{"compound": "PbTi2Hf3B8", "space_group": "P-6m2, No. 187", "method": "r2SCAN", "net magnetic moment μ [μB/atom]": 0.00}
{"compound": "ScY5N6", "space_group": "C2/m, No. 12", "method": "phonons at Γ and the response to a field (r²SCAN)", "low-frequency dielectric constant used as input to AMSET": 110.9, "effective polar phonon energy [meV]": 66}
{"compound": "Mo5Si2As", "space_group": "Fmmm", "method": "r2SCAN", "net magnetic moment μ [μB/atom]": 0.00}
{"compound": "LiNbO3-type ScFeO3", "space_group": "R3c, No. 161", "method": "r²SCAN+U", "shear modulus G [GPa]": 85, "Young's modulus of elasticity [GPa]": 224}
{"compound": "PtGa2V2Te7", "space_group": "P3m1", "system": "(0001) surface", "method": "r²SCAN+D4", "surface formation energy [J/m^2]": 0.14}
{"compound": "Hf3Sc2Si3C (10-10) surface", "space_group": "P6_3/mcm, No. 193", "method": "r2SCAN", "vacuum work function [eV]": 4.45}
{"compound": "MoTa2O6", "space_group": "P4_2/mnm, No. 136", "method": "HSE06, on the structure from r²SCAN", "electronic contribution to the dielectric constant": 7.93}
{"compound": "ordered WSe1.5S0.5", "space_group": "R3m, No. 160", "method": "r²SCAN+rVV10", "mean atomic volume [Å³ per atom]": 20.0}
{"compound": "Sn8Hg (301) surface", "space_group": "Pmm2, No. 25", "method": "r²SCAN+rVV10", "remark": "may be polar", "surface formation energy [J/m^2]": 0.69}
{"compound": "Co17Hf2", "space_group": "R-3m, No. 166", "method": "r2SCAN", "net magnetic moment μ [μB/atom]": 1.45}
{"compound": "In3Au5PdLa2Ca", "space_group": "I-4m2, No. 119", "method": "r²SCAN, from the optical spectrum", "ω_p,intra [eV]": 4.87}
{"compound": "Au2FeCoO4", "space_group": "R-3m, No. 166", "method": "r²SCAN+U", "density [g/cm^3]": 10.17, "formation energy with respect to competing phases [meV per atom]": 29}
{"compound": "ordered Sn0.5Ge0.5Se", "space_group": "R3m, No. 160", "system": "temperature: 900, bands: hse06, carriers: electrons, doping: 19", "method": "strained cells' levels (r²SCAN, without spin-orbit coupling)", "conduction-band deformation potential [eV]": 2.5}
{"compound": "trimagnesium dinitride", "space_group": "R-3c, No. 167", "method": "HSE06", "calculated lowest direct bandgap [eV]": 2.31, "observed": "Mg3N2 (anti-bixbyite, Ia-3): band gap 2.8 eV"}
{"compound": "AlH2SI3", "space_group": "P2_1, No. 4", "method": "r²SCAN+rVV10", "net magnetic moment μ [μB/atom]": 0.00}
{"compound": "PbBa2TlO6", "space_group": "C2/m, No. 12", "method": "r²SCAN+rVV10", "net magnetic moment μ [μB/atom]": 0.00}